Simulation summary

At the r2SCAN+rVV10//rev-vdW-DF2 level, O-precovered Ru(0001) (11.8 O per nm²) with adsorbed HI (supercell area of 1.02 nm²) (remark: the same calculation in rev-vdW-DF2 missed its lab check on clean surfaces) shows a surface binding energy of the adsorbate, Eb (negative if bound) of -0.72 eV. According to RPBE-D3//r2SCAN+rVV10, NbF5 adsorbed on hydroxylated α-Al2O3(0001), with 15.3 bridging OH per nm² (coverage 0.73 per nm², intact) (remark: not checked against measurements; counts from the monomer, though the vapour can be largely dimers; a bond of the surface opens) has an adsorption energy, negative when adsorption is favourable of -1.46 eV.